Simulation summary

formula; symmetry; method; remark; result
Mg2SeS; P-4m2, No. 115; diffusion Monte Carlo on cohesion (with LDA's fixed nodes, against r2SCAN+rVV10); -; DMC correction to E_coh -0.16 eV/atom
ethenetetracarbonitrile (0 1 1) surface; P21/c, No. 14; r2SCAN+D4; -; surface energy 0.13 J m⁻²
Na5Ni9O16; P2/m; r2SCAN+U; -; "G 76 GPa; Young's modulus (Y) 193 GPa"
A15 Ti3Au (3 2 1) surface; -; r²SCAN; -; surface energy 2.17 J m⁻²
Pr2RhB10; Pbam, No. 55; r²SCAN; 4f moments left out; total magnetic moment per atom 0.00 μ_B/atom
Mg4Mo2O9; C2/c, No. 15; r2SCAN+DMFT at 600 K, paramagnetic; -; "largest single-axis instantaneous local moment from dynamical mean-field theory 1.61 Bohr magnetons; largest dynamically screened local magnetic moment along a single axis in the paramagnetic phase (DMFT) 0.86 Bohr magnetons"
Sb4SiS8; F-43m, No. 216; r2SCAN+rVV10; -; "calculated density 3.88 g/cm³; energy above the convex hull of competing phases 54 meV/atom; cohesive energy per atom 3.49 eV/atom"
AlCrF5; Immm, No. 71; r2SCAN+DMFT at 600 K; -; "fraction of states at the poorer edge of the gap from a single magnetic species in dynamical mean-field theory 93 %; mean long-time local moment on chromium in dynamical mean-field theory 3.95 Bohr magnetons"